First-principles data

| compound | space group | method | plasma frequency [eV] | rms Fermi velocity [×10⁵ m/s] | resistivity times mean free path [×10⁻¹⁶ Ω m²] | lowest plasma frequency [eV] | highest plasma frequency [eV] | resistivity times mean free path along best axis [×10⁻¹⁶ Ω m²] |
|---|---|---|---|---|---|---|---|---|
| Dy$_{3}$Tl$_{5}$ | Cmcm | r2SCAN | 3.16 | 4.71 | 24.7 | 3.00 | 3.34 | 23.0 |